crystal  symmetry  method  remark  result
sodium thallium protactinium sulfide NaTl3Pa2S6  C2/m, No. 12  r2SCAN+rVV10  -  electrons per atom (filled shells, S 3p) 4.5; band centre from the Fermi level (filled shells, S 3p) -3.72 eV
Ni6PdAl intermetallic  P4/mmm, No. 123  DFT (r2SCAN)  -  magnetisation 0.44 T; spin polarisation at Fermi level -62 %
lanthanum ytterbium osmium silicide LaYbOs2Si2  P4mm, No. 99  DFT (r2SCAN)  -  states at the Fermi level 0.74 per eV per atom
YFeAl4 intermetallic  P21/m, No. 11  DFT (r2SCAN)  -  volume 17 Å³ per atom
FePd3Pt2 intermetallic  Cmmm, No. 65  DFT (r2SCAN)  -  reflectance (450 nm) 70 %; reflectance (550 nm) 70 %; reflectance (633 nm) 71 %; reflectance (650 nm) 72 %
potassium sodium beryllium oxide KNa5Be8O11  P-1, No. 2  DFT (r2SCAN)  -  mean Bader basin volume (K) 18.2 Å³; mean Bader basin volume (Na) 8.6 Å³; mean Bader basin volume (Be) 1.5 Å³; mean Bader basin volume (O) 17.3 Å³
C12H13NO8  P-1  r2SCAN+rVV10  -  electron density of states mass 7.6 m_e; effective density of conduction states at 300 K 5.2e+20 per cm³; distance to the next conduction band 0.01 eV; hole density of states mass 15 m_e; effective density of valence states at 300 K 1.5e+21 per cm³; distance to the next valence band 0.07 eV
Cu2RhGa intermetallic  P4/mmm, No. 123  DFT (r2SCAN)  metallic, and in good metals electrons carry most of the heat  electronic thermal conductivity by Wiedemann Franz at 300 K 67 W/(m K); bulk over shear modulus 2.38; longitudinal sound speed 5.38 km/s; transverse sound speed 2.79 km/s; mean sound speed 3.13 km/s; Debye temperature 399 K; minimum lattice thermal conductivity 1.1 W/(m K)